Computed values

polar orthorhombic Hf$_{0.5}$Zr$_{0.5}$O$_{2}$ with Sn substituting for 6.25% of the cations, (111) thin film under +2% biaxial strain, one quasirandom Hf$_{15}$Zr$_{15}$Sn$_{2}$O$_{64}$ supercell
functional: r²SCAN+rVV10
mean BEC of Sn: 4.50 e
mean BEC of Hf: 5.24 e
mean BEC of Zr: 5.31 e
mean BEC of O: -2.61 e